First-principles data

Formula	Case	Method	Minimum N-In distance between adsorbate N and surface In [Å]	Smallest H-acceptor separation among adsorbate-donated N-H···O hydrogen bonds [Å]	Largest adsorption-induced change in N-H bond length [Å]
aniline adsorbed on bare bixbyite In2O3(111)	coverage 0.56 per nm², intact	r2SCAN+rVV10	2.43	2.07	0.016